r2SCAN+rVV10 run on wurtzite Al₀.₆₇Sc₀.₃₃N(0001) capacitor with short-circuited Mo(110) electrodes, 8 cation planes thick, ordered alloy with zigzag chains of the rarer cation, bcc Mo strained to fit the film, abrupt single-domain model, polarized from bottom to top, with one N vacancy in the layer of cation plane 7 from the bottom, one per 83 Å², neutral cell, planes counted from the interface that the polarization points away from (remark: not checked against measurements) finished: out-of-plane polar displacement of cations relative to anions in cation layer 7 = 0.53 Å, out-of-plane polar displacement of cations relative to anions in cation layer 8 = 0.60 Å
B2GP-PLYP-D3(BJ)//ωB97X-D3(BJ) run on gas-phase ion-pair formation e⁻ + Fe(dmbd)(CO)3 → Fe(dmbd)(CO)2⁻ + CO⁺ + e⁻, dmbd: 2,3-dimethylbutadiene (remark: not checked against measurements; the double hybrid and the other functionals disagree; spin-contaminated) finished: 0 K thermochemical limit for the reaction = 15.67 eV
HISS + transition-state theory with a kT/h prefactor run on V_O defect in the vicinity of the interface between HfO₂/SiO₂ and Si₀.₅Ge₀.₅(001) coherently strained to Si, 0.3 Å into the Si0.5Ge0.5 from interface 1, the upper (001) face of Si0.5Ge0.5 against SiO2, total charge +1, reaction: Si-H-Si → Si-Si + H on a nearby anion (remark: one path at one site in one model; not checked against measurements) finished: order of magnitude, log10(k/s⁻¹), of the forward rate with zero-point vibrational energy correction at 125 °C = -16.9, order of magnitude, log10(k/s⁻¹), of the forward rate with zero-point vibrational energy correction at 400 °C = -4.5
ωB97M-V//ωB97X-D3(BJ) run on gas-phase proton-transfer reaction Si(OCH₃)₃(OH) + H₂O → Si(OCH₃)₂(OH)₂ + CH₃OH finished: H(products) − H(reactants) at 298 K = 3.6 kJ/mol, Gibbs free energy of reaction at 100 °C and 1 bar = -1.9 kJ/mol, Gibbs free energy of reaction at 200 °C and 1 bar = -3.9 kJ/mol, Gibbs free energy of reaction at 300 °C and 1 bar = -6.1 kJ/mol, Gibbs free energy of reaction at 400 °C and 1 bar = -8.3 kJ/mol
HSE06 run on monoclinic HfO₂, S_O-Sr_Hf complex, charge +1, spin 1/2, on the O site with 3 Hf at a mean 2.08 Å, about C1 symmetry, nucleus: O with 1 S at 2.03 Å and 3 Hf at 2.15 to 2.21 Å, 2.03 Å from the atom with the most spin (remark: this charge is never the stable one) finished: p-orbital spin population in the atom's PAW sphere = 0.184 electrons
harmonic transition-state theory on optB88-vdW//rev-vdW-DF2 run on Ir(CH₃C(O)CHC(CH₂)O)(acac)(ads) → Ir(acac)(ads) + CH₃C(O)CHC(CH₂)O(ads) on Ir(100), acac: acetylacetonate (remark: the same calculation in rev-vdW-DF2 missed its lab check on barriers; the barrier may be far too high, as the path may not begin at the reactant's lowest pose) finished: log10 k_fwd (s⁻¹) at 200 °C = 2.8, log10 k_fwd (s⁻¹) at 300 °C = 4.9, log10 k_fwd (s⁻¹) at 400 °C = 6.3, log10(k_rev/s⁻¹) at 300 °C, per site at unit coverages = 4.0
PBEsol run on GaN(10-10), with one NH2 on each top Ga and one H on each top N, band of the symmetric Si-C stretch of CH3 bonded to Si (one mode per cell) at the reacting site after the step N-H* + SiMe3(NMe2) → N-SiMe3* + HNMe2, 1.0 nm² cell (remark: another conformer than in r2SCAN+rVV10; the product may have lower forms) finished: harmonic frequency = 615 cm^-1
HSE06 ΔSCF on r2SCAN geometries run on zinc-blende GaAs (F-43m), Be on Ga's site next to a vacancy of As, charge 0, atom: Ga with 3 As at 2.50 to 2.62 Å and 1 Ga at 2.94 Å, 2.0 Å from the defect (remark: such values missed their lab check, which had only other elements; one k-point can split like atoms by about 0.3 eV) finished: ΔEB(Ga 2p) relative to the perfect crystal = -0.13 eV
transition-state theory on r2SCAN+rVV10 run on Ge(001)-(2×1), bare except at the reaction site, reaction SnH2* → Sn* + H2(g) (elimination from an adsorbed fragment; the group's H leaves with one of its own H atoms) bridging neighbouring atoms of two dimers in one row (Ge and Ge), surface cell area 2.56 nm² (remark: not checked against measurements; a state with two lone dangling bonds may have a lower, spin-polarized form; the surface rearranged as it relaxed) finished: log₁₀ of the first-order rate constant for barrier crossing at 300 °C, in s⁻¹ = 5.7, log₁₀ of the first-order rate constant for barrier crossing at 400 °C, in s⁻¹ = 6.8, log₁₀ of the first-order rate constant for barrier crossing at 500 °C, in s⁻¹ = 7.6
r2SCAN on r2SCAN+rVV10 geometries run on hydroxyl-covered monoclinic ZrO₂(-111) with a bridging OH density of 4.5 × 10¹⁴ cm⁻², C atom (in C7H11NZr; bonded to H, 2 C and Zr; one of 5 alike) of the adsorbed product of the step O-H* + O-Zr(C5H5)(NMe2)2* → (O)2Zr(C5H5)(NMe2)* + HNMe2 (earlier: ZrCp(NMe2)3 binds at O-H and loses NMe2 as HNMe2), θ = 0.75 nm⁻² (remark: the product may have lower forms) finished: Bader effective charge of carbon in the ground state = -0.15 e, Q_Bader of C (final state, incl. core-hole charge) = -1.28 e, extra electrons in the adsorbate's Bader volumes with the core hole relative to the ground state (overestimate of charge transfer) = 0.20, spread of initial-state C 1s binding-energy shifts over like sites (maximum minus minimum) = 0.20 eV
r2SCAN+rVV10 run on α-cristobalite SiO₂(101) surface with 4.9 Si-H groups per nm², etch step (*O)3SiH + HF(g) + H2O(g) → (*O)2SiHF + *OH + H2O(g) (HF breaking the Si-O back bond, with H2O as the proton's relay), 1.63 nm² supercell finished: E_HOMO − E_vac of the slab before reaction = -8.13 eV, lowest unoccupied orbital energy of the initial slab on the absolute vacuum scale = -0.74 eV, Δμ⊥ per cell (initial surface → TS, outward positive) = -0.04 e Å
r2SCAN+rVV10 run on polar orthorhombic (Pca21) Hf0.5Zr0.5O2 with La on 12.5% of the cation sites and compensating vacancies on 3.12% of the O sites, (001) film at 0% biaxial strain, one quasi-random Hf14Zr14La4O62 cell, uniform polarization reversal with oxygen crossing the cation planes, through Pbcm (remark: includes an atom's hop to another site) finished: average volume per cation in the transition-state structure = 34.61 Å^3, computed Eg (at the transition state) = 3.4 eV
rev-vdW-DF2 run on surface-bound atomic fluorine on molybdenum (110), 6 F adatoms per cell (10.7 nm⁻²), the most weakly bound one in its preferred site while the rest remain adsorbed finished: F vibrational frequency (lowest of three modes, frozen lattice) = 165 cm^-1, middle of the three vibrational frequencies of F (host atoms fixed) = 254 cm^-1, F local vibrational mode (LVM) frequency, highest of three, host frozen = 399 cm^-1
ωB97M-V/SMD//B3LYP-D4 with no outer waters run on aqueous species La(SO₄)₂(H₂O)₇⁻, capped square antiprismatic, singlet, ligand bound by 2 sulfuryl O; ligand, in any protonation state: sulfate finished: IAO-derived charge on the lanthanum atom = 1.61 e, IAO ligand charge q(SO₄), mean per ligand = -1.58 e, mean IAO partial charge on the H₂O ligands = 0.08 e, q_IAO(most positive H) = 0.425 e
r²SCAN run on amorphous In-Ga oxide (In:Ga = 1:5), O atom (bonded to 1 In and 2 Ga; to 2 In and 2 Ga without the defect; 3.29 Å from the defect) at interstitial H (charge -1; as a hydroxyl; nearest metals Ga at 2.3 Å, Ga at 2.7 Å, Ga at 2.7 Å, Ga at 2.7 Å and In at 2.8 Å) (remark: such values missed their lab check; a learned potential made the glass; metals trap two of the electrons, and in HSE06 such forms are almost never as stable as charge +1; includes a lasting rearrangement of the glass) finished: electric quadrupole coupling constant C_Q of the O-17 nucleus = 2.78 MHz, asymmetry parameter of the nuclear quadrupole interaction = 0.58
harmonic transition-state theory on r2SCAN+rVV10//rev-vdW-DF2 run on H₂O* → OH* + H* on EtCp-precovered Ru(10-15) (1.8 EtCp/nm²), 1.69 nm² surface supercell (remark: the same calculation in rev-vdW-DF2 missed its lab check on clean surfaces' barriers) finished: log10 k_fwd (s⁻¹) at 200 °C = 7.4, log10 k_fwd (s⁻¹) at 300 °C = 8.3, log10 k_fwd (s⁻¹) at 400 °C = 9.0, log10(k_rev/s⁻¹) at 300 °C, per site at unit coverages = -0.8
BEEF-vdW on rev-vdW-DF2 geometries run on bare Ag(111), ordered monolayer of the phosphonic acid C11H25O4P (R-PO(OH)2 → RPO3H* + ½ H2, R = 11-hydroxyundecyl), 3.97 molecules per nm², 2 per cell (remark: this kind of calculation missed its lab check; such changes were mostly too negative) finished: ΔWF upon coating = 0.33 eV
HSE06 at r2SCAN's lattice run on hexagonal La₂O₃, Al_La-Hᵢ complex, charge state -1, Cs symmetry finished: mean bond length d_H–La from the defect H to its 3 nearest La atoms (70-atom host supercell, 1×1×1 k-mesh) = 2.528 Å, mean bond length d_Al–O from the defect Al to its 4 nearest O atoms (70-atom host supercell, 1×1×1 k-mesh) = 1.792 Å
PBEsol ΔSCF on r2SCAN geometries run on HfZrO₄ (Pc), Pt_Hf, polar orthorhombic phase, Hf and Zr in alternate (001) planes, charge -4, atom: Hf with 7 O at 2.10 to 2.38 Å and 1 Pt at 2.61 Å, 2.6 Å from the defect (remark: such values missed their lab check, which had only other elements; the frozen core may make Hf's shifts 10 to 20% too large) finished: ΔEB(Hf 4f) relative to the perfect crystal = -0.82 eV
r2SCAN on HSE06 geometries run on wurtzite AlN (P6₃mc), Y_Al-Zr_Al complex, charge -1, spin 1, about Cs symmetry, nucleus: Al with 4 N at 1.86 to 1.94 Å, 3.31 Å from the atom with the most spin (remark: sensitive to the k-mesh; the isotropic part lacks core polarization) finished: a_iso(²⁷Al) = 5.19 MHz, axial part b of the aluminum-27 hyperfine interaction (A∥ = A_iso + 2b) = 0.34 MHz
ωB97M-V/SMD//B3LYP-D4 with 12 explicit outer waters run on [Zr(HPO₄)(OH)(H₂O)₄]+ (solvent: water), pentagonal bipyramidal, singlet, ligand bound by 2 phosphoryl O, protonated at phosphoryl O; ligand, in any protonation state: phosphate finished: total intrinsic atomic orbital (IAO) charge on the outer waters = 0.42 e
PBEsol on r2SCAN geometries run on Mo₂C (Pbcn), Bi_Mo (remark: not checked against measurements) finished: Bi impurity formation energy, referenced to bulk Bi and bulk Mo = 5.27 eV
dielectric-dependent range-separated hybrid r2SCAN run on Ti_Mo-V_Te defect pair in a free-standing 2H-MoTe₂ monolayer (remark: such values missed their lab check) finished: transition level ε(0/−) measured from the VBM = 1.04 eV, transition level ε(0/−) measured down from the CBM = 0.87 eV, transition level ε(−/2−) measured from the VBM = 1.35 eV, transition level ε(−/2−) measured down from the CBM = 0.56 eV
r²SCAN run on In-Ga-Zn oxide (amorphous, 2:1:3 metal atomic ratio), Zn atom (bonded to 4 O; 2.78 Å from the defect) at interstitial H (charge -1; as a hydroxyl; nearest metals Zn at 2.2 Å, In at 2.4 Å, In at 2.6 Å, Zn at 2.7 Å and Zn at 2.8 Å) (remark: not checked against measurements; a learned potential made the glass; it may ionize in a larger cell; metals trap two of the electrons, and in HSE06 such forms are almost never as stable as charge +1; without the cell's charged background, about 0.2 eV higher per unit of positive charge; with the core hole its sign may differ) finished: initial-state Zn 1s core-level shift (CLS) from the mean Zn binding energy in the defect-free film = -0.28 eV, initial-state Zn 1s core-level binding energy shift relative to the same atom in the defect-free structure = -0.01 eV
HSE06 run on wurtzite ZnO, Ag_Zn, ground-state structure at each charge state q (remark: a doubtful electronic state; it may have changed its form; not checked against measurements) finished: defect level E(0/-1) − Ev, (001) biaxial strain of -2% = 1.174 eV, ε(0/-1) − E_VBM for the lowest-energy orientation under [100] uniaxial stress at +1% strain = 1.181 eV
HSE06 run on Al₂O₃ on In₀.₅Ga₀.₅As(001) with As termination, Al atom (bonded to 5 O at 1.84 to 2.21 Å and 1 As at 2.59 Å; bonded to the added O; 1.3 Å into the amorphous Al2O3 from the interface) at an As dangling bond (backed by one Al, one Ga and one In) with added OH (charge -2; 0.1 Å into the In0.5Ga0.5As from the interface) in a stack (remark: one small model of the interface; the alloy is an ordered stand-in; the passivant doesn't stay bonded at the defect; the defect has rebonded away from its first site) finished: ground-state IAO charge of Al = 1.09 e
HSE06 run on Ce-doped wurtzite ZnO with Ce on 2.08% of cation sites and charge-compensating vacancies on 2.08% of cation sites, zero stress, one Zn₄₆CeO₄₈ special quasirandom structure (SQS) (remark: not checked against measurements) finished: longitudinal sound velocity v33^D = 6.35 km/s
HSE06-D3(BJ)//r2SCAN+rVV10 run on bixbyite Y₂O₃(111) with a bridging hydroxyl coverage of 3.1 OH/nm², reaction O-H* + InMe3 → O-InMe2* + CH4 (first ligand exchange), surface cell area 1.94 nm² (remark: r2SCAN+rVV10 missed its lab check on barriers) finished: activation energy from the adsorbed state = 1.41 eV, apparent activation energy (TS relative to the separated reactants) = -0.66 eV, ΔE‡_rev (adsorbed products) = 1.23 eV
ωB97M-V//ωB97X-D3(BJ) run on intermediate of the gas-phase ligand exchange Pt(CH3)2(cod) + GeH4 → PtH(CH3)(cod) + GeH3CH3, singlet, whose only reacting bonds are the old Pt-C and the new Pt-H; cod: 1,5-cyclooctadiene (remark: not checked against measurements) finished: enthalpy change from the free reactants at 298 K = 12.1 kJ/mol
r²SCAN run on In-Ga-Zn oxide (amorphous, 3:1:1 metal atomic ratio), metal with a share of the trapped electrons at an O vacancy holding one H (charge -1; with two electrons trapped on metals) (remark: such values missed their lab check, which had only other elements; a learned potential made the glass; most sites may ionize in a larger cell; some sites include a lasting rearrangement of the glass; most sites are probably less stable than at charge +1) finished: site-averaged magnitude of C_Q for ¹¹⁵In (33 sites with In in that position) = 269 MHz, min abs(C_Q) for ¹¹⁵In over 33 sites where that atom is In = 64 MHz, highest absolute value of C_Q(¹¹⁵In) across 33 sites occupied by indium = 505 MHz, variability (1 SD) in the magnitude of the ¹¹⁵In QCC (C_Q) across 33 In-occupied sites = 87 MHz, ¹¹⁵In NMR quadrupolar coupling magnitude abs(C_Q), averaged over the 7 sites with 3 In–O bonds each = 284 MHz, ¹¹⁵In NMR quadrupolar coupling magnitude abs(C_Q), averaged over the 21 sites with 4 In–O bonds each = 273 MHz
r²SCAN run on Al₃Sc (Pm-3m), L12 structure, uniaxial-strain loading normal to (100) (transverse strains zero) finished: true tensile stress σ at ε = 1.2% = 2.40 GPa, true tensile stress σ at ε = 3% = 5.69 GPa, true tensile stress σ at ε = 6% = 10.2 GPa, true tensile stress σ at ε = 9% = 13.7 GPa, true tensile stress σ at ε = 12% = 15.5 GPa
r²SCAN run on near-interface Ge vacancy in Al₂O₃/Ge(001), 3.3 Å into the Ge from interface 1 (upper Ge(001) face against Al₂O₃), 4 Ge-bonded site, EF at VBM(Ge), Ge reservoir (remark: one site in one model; not converged with the cell's size; not checked against measurements) finished: formation energy of the -2 charge state = 2.14 eV, formation energy of the -3 charge state = 2.67 eV, formation energy of the -4 charge state = 3.45 eV